First-principles data

We ran r2SCAN on AgGaSi5 (P4/mmm) and found that its mean atomic volume is 16.8 Å^3/atom.

When ZrCu2Ge (Fm-3m) is calculated with PBEsol, the mean atomic volume is 14.8 Å^3/atom.

We ran MACE-MPA-0 (machine-learned potential) on SnPb3Ge8 (Cm) and found that its transverse acoustic velocity vT in polycrystalline form is 1.595 km/s and its elastic-constant Debye temperature TD is 174.9 K.

When tetragonal ordered Mg0.4Cd0.6Te (I-4m2) is calculated with PBEsol, the formation enthalpy is -0.56 eV/atom.

In the lab, unstrained PbO (litharge (tetragonal), P4/nmm) shows a density of 9.35 g/cm³. In the lab, unstrained PbO (tetragonal, P4/nmm) shows a = 3.98, c = 5.02 Å. When litharge (lead(II) oxide) ((110) biaxial strain, ε = +3%) is calculated with r²SCAN+rVV10, the a is 4.029 Å, the c lattice constant is 5.162 Å, the mass per unit volume is 8.854 g/cm3, the mean nearest-neighbor separation is 2.330 Å, the shortest bond length from O to its first coordination sphere is 2.330 Å and the longest O bond length in the first coordination shell is 2.330 Å.

We ran PBEsol on trigonal HgCdSTe (P3m1) and found that its highest Γ-point phonon frequency of the simulation cell is 246.5 1/cm.

We ran r²SCAN+D3(BJ) on monoclinic ruthenium diselenide (C2/m) (+3.6% shear, axes [001] and [010]) (remark: without LO-TO splitting) and found that its maximum zone-center phonon frequency (no LO-TO splitting) is 326 1/cm.

We ran r2SCAN on tetragonal KHI2 (I4/mcm) and found that its a is 8.044 Å, its c lattice constant is 8.648 Å, its mass per unit volume is 3.489 g/cm3, its mean nearest-neighbor separation is 2.357 Å, its shortest bond length from K to its first coordination sphere is 3.692 Å and its longest K bond length in the first coordination shell is 3.692 Å.

We ran r2SCAN on trigonal NaLiBe2Bi2 (P-3m1) and found that its formation enthalpy is -0.09 eV/atom.

When tetragonal NaFeI4 (I-4) is calculated with rev-vdW-DF2 (remark: not the ground state), the maximum local spin moment is 3.523 μ_B.

When monoclinic chlorine monofluoride (P21/c) (at 4.5 GPa) is calculated with DD-r²SCANH, the calculated VBM–CBM gap is 5.37 eV.

We ran PBEsol on monoclinic Sc3In3Al2N8 (P2/m) (uniaxial strain ∥ [010]: -2%) and found that its E_strained − E_unstrained is 4.769 meV/atom and its uniaxial tensile stress (negative in compression) is -7.037 GPa.